DFT results

diamond cubic Si [Fd-3m], interstitial Cr; hybrid DFT (HSE06) (remark: a lower state may be missing; this method missed its lab check); highest stable charge: 1 e; lowest stable charge: 0.00 e
ZrO2 [Pca21], Er on Zr's site; DD-RSH-CAM (remark: this method missed its lab check); highest stable charge: 1 e; lowest stable charge: -1 e
ceria (CeO₂), point defect C(Ce); r²SCAN with HSE06 band edges; highest stable charge: 4 e; lowest stable charge: 0.00 e
Ge, point defect I(Ge); hybrid DFT (HSE06) (remark: a charge may not be stable; this method missed its lab check); highest stable charge: 2 e
cubic SrTiO₃, point defect Niᵢ; r²SCAN with HSE06 band edges (remark: a lower state may be missing; a further charge may be stable); highest stable charge: 4 e; lowest stable charge: 0.00 e
ZnInGaO₄ [R3m], point defect Sn(In); DD-RSH-CAM (remark: a further charge may be stable; this method missed its lab check); highest stable charge: 1 e; lowest stable charge: 0.00 e
monoclinic HfO₂ [P2₁/c], point defect Nb(Hf); r²SCAN with HSE06 band edges (remark: this method missed its lab check); highest stable charge: 1 e
molybdenite (MoS₂) [P6₃/mmc], point defect Pb(Mo); hybrid DFT (HSE06); highest stable charge: 0.00 e; lowest stable charge: -2 e
alpha-quartz SiO₂, point defect As(O); hybrid DFT (HSE06) (remark: the carriers may be the host's own; a charge may not be stable; not checked against measurements); highest stable charge: 4 e
ZnTe, point defect Fᵢ; hybrid DFT (HSE06) (remark: a lower state may be missing; this method missed its lab check); highest stable charge: 1 e; lowest stable charge: -1 e
InP, point defect W(In); r²SCAN+rVV10 with HSE06 band edges (remark: a charge may not be stable); highest stable charge: 2 e
InSb, point defect Si(In); r²SCAN+rVV10 with HSE06 band edges (remark: this method missed its lab check); highest stable charge: 1 e; lowest stable charge: 0.00 e